DFT results

A neutral Ga-on-Te antisite (site 2 of 2) in In5GaTe2Se4 in P3m1 (36-atom cell) was studied in PBE+D3(BJ), where its average outward displacement of the defect's nearest neighbors equals -0.396 Å and its maximum change in position of a host atom equals 0.598 Å. AgBS₂ in I4̄2d was studied in DFT-PBE, where its lattice constant a equals 5.490 Å and its unit cell dimension c equals 8.693 Å.